Ag2InGaSe2Te2 (C2, no. 5) | r2SCAN | volume per atom 29.3 Å3/atom
RbHgBr3 (C2/m, no. 12) | SevenNet-0 (machine-learned potential) | volume per atom 41.1 Å3/atom
Fe2Co3Si3 (Amm2) | PBEsol | volume per atom 10.3 Å3/atom
Sc5CoGa4 (P4/mmm, no. 123) | PBEsol | volume per atom 17.4 Å3/atom
Ag2Hg4InGaSe8 (Pm, no. 6) | PBEsol | volume per atom 27.4 Å3/atom
Zr3PdZn2 (P4/mmm, no. 123) | PET-OMat-S (machine-learned potential) | volume per atom 18.7 Å3/atom
Rb2WClI3Br2 (Cm, no. 8) | r2SCAN | volume per atom 36.6 Å3/atom
MoCoP (Pnma) | r2SCAN | volume per atom 11.9 Å3/atom